{"compound": "cyclo[CCH2CH2CHCHCH2CH2CH]_ad + O_ad → cyclo[CCH2CH2CHCHCH2CHCH]_ad + OH_ad on the (100) surface of Rh", "method": "rev-vdW-DF2", "d(C–H) at the transition state for the bond being cleaved [Å]": 1.42, "H···O distance in the TS geometry (bond making) [Å]": 1.41, "magnitude of the imaginary vibrational wavenumber at the saddle point, slab kept rigid [cm^-1]": 1350, "transition-state net Bader charge of the adsorbate [e]": -0.91, "ZPVE correction to the forward barrier height [eV]": -0.12}
{"compound": "the reaction iPr-dad* → CH3CH(CH3)NCHCNCH(CH3)CH3* + H* on Co/Si-terminated CoSi2(110)", "system": "iPr-dad: 1,4-diisopropyl-1,4-diazabutadiene", "method": "rev-vdW-DF2", "d(C–H) at the transition state for the bond being cleaved [Å]": 1.71, "magnitude of the imaginary vibrational wavenumber at the saddle point, slab kept rigid [cm^-1]": 684, "transition-state net Bader charge of the adsorbate [e]": -1.86, "ZPVE correction to the forward barrier height [eV]": -0.19}